[PET-OMat-S+D3(BJ) (machine-learned potential)] Ga3BAs3Sb (Cm): bulk modulus B0 = 70 GPa